DFT results

* YPd2Sn [P63/mmc], (10-10) surface, 7.8 Å film: HSE06 hybrid DFT (remark: doubtful: it includes the strain energy of another functional's geometry) surface energy σ 1.50 J m⁻²
* Ga₅Al₇ [C2/m], neutral Ga vacancy (next to 8 Al and 4 Ga), 36-atom cell, Al-rich growth conditions: r2SCAN meta-GGA (remark: doubtful) defect formation energy 0.38 eV
* Ca2Pt3CuAl4 [P-4m2], neutral Ca-on-Pt antisite (4-fold site), 30-atom cell: HSE06 hybrid DFT density of states within about 0.4 eV of the Fermi energy 0.401 states/eV per atom
* KTl4Br5 [Immm], S substituting for Br (site 1 of 3), 1 in 15: DFT-LDA ΔE_sub 2.29 eV